First-principles data

SCAN gives Be3P2 (P-421m) a net magnetic moment μ of 0.00 Bohr magnetons per atom.
r2SCAN+rVV10 predicts that TiGaAsO<sub>6</sub> (P4<sub>2</sub>nm) has a net magnetic moment μ of 0.00 Bohr magnetons per atom.
r2SCAN gives ScSbO<sub>4</sub> (P2/c) a net magnetic moment μ of 0.00 Bohr magnetons per atom.
r2SCAN predicts that FeCoSr<sub>4</sub>N<sub>4</sub> (Cm) has a net magnetic moment μ of 0.00 Bohr magnetons per atom.
r2SCAN gives NbRuSrBaO<sub>6</sub> (Fddd) (remark: the magnetic order is undecided) a net magnetic moment μ of 0.10 Bohr magnetons per atom.
r2SCAN predicts that ordered Hg<sub>0.5</sub>Zn<sub>0.5</sub>F<sub>2</sub> (Cmc2<sub>1</sub>) has a net magnetic moment μ of 0.00 Bohr magnetons per atom.
r2SCAN gives Au<sub>6</sub>Pd<sub>4</sub>Ni (C2/m) a net magnetic moment μ of 0.00 Bohr magnetons per atom.
r2SCAN predicts that TaNbC2 (R-3m) has a net magnetic moment μ of 0.00 Bohr magnetons per atom.
r2SCAN+rVV10 gives TaSn<sub>2</sub>O<sub>6</sub> (C2) a net magnetic moment μ of 0.00 Bohr magnetons per atom.
r2SCAN gives HfAuGa (F-43m) a net magnetic moment μ of 0.00 Bohr magnetons per atom.
r2SCAN+rVV10 gives BiB3O6 (C2) a net magnetic moment μ of 0.00 Bohr magnetons per atom.
r2SCAN predicts that Fe<sub>3</sub>Ta (I-42d) has a net magnetic moment μ of 1.66 Bohr magnetons per atom.
r2SCAN gives NbF<sub>3</sub> (Cmmm) a net magnetic moment μ of 0.00 Bohr magnetons per atom.
r2SCAN+rVV10 gives Zn<sub>3</sub>O<sub>4</sub>Se<sub>2</sub>Te (P2<sub>1</sub>3) a net magnetic moment μ of 0.00 Bohr magnetons per atom.
r2SCAN gives CoRh2 (R-3m) (remark: the magnetic order is undecided) a net magnetic moment μ of 0.00 Bohr magnetons per atom.
r2SCAN+U gives MoSbO<sub>4</sub> (I4<sub>1</sub>md) a net magnetic moment μ of 0.00 Bohr magnetons per atom.
r2SCAN+rVV10 gives ordered InAs<sub>0.2</sub>P<sub>0.8</sub> (P2<sub>1</sub>) a net magnetic moment μ of 0.00 Bohr magnetons per atom.
r2SCAN predicts that RuBa<sub>2</sub>O<sub>6</sub> (Cm) (remark: the magnetic order is undecided) has a net magnetic moment μ of 0.15 Bohr magnetons per atom.
HSE06 predicts that Na<sub>2</sub>Se<sub>2</sub>O<sub>7</sub> (Pnma) has a net magnetic moment μ of 0.00 Bohr magnetons per atom.
r2SCAN predicts that VO<sub>2</sub>F (Cc) has a net magnetic moment μ of 0.00 Bohr magnetons per atom.
r2SCAN predicts that Cu<sub>5</sub>Si<sub>2</sub>S (I4/mmm) has a net magnetic moment μ of 0.00 Bohr magnetons per atom.
r2SCAN gives TiTaN3 (P63/mmc) a net magnetic moment μ of 0.00 Bohr magnetons per atom.
r2SCAN gives Au<sub>2</sub>VN (Pm) a net magnetic moment μ of 0.00 Bohr magnetons per atom.
r2SCAN+rVV10 gives Pb<sub>2</sub>FeSb (I4/mmm) (remark: the magnetic order is undecided) a net magnetic moment μ of 0.00 Bohr magnetons per atom.